Ni transport along the (10-12)/[1-210] symmetric tilt grain boundary in hexagonal close-packed Ru by PBEsol (remark: the same calculation in r2SCAN missed its lab check) => migration barrier of the pair of substitutional Ni and a vacancy on Ru sites (along [1-210]) 2.70 eV, migration barrier of the pair of substitutional Ni and a vacancy on Ru sites (along [10-1-1]) 2.78 eV, migration barrier of the Ni interstitial or interstitialcy (along [1-210]) 0.75 eV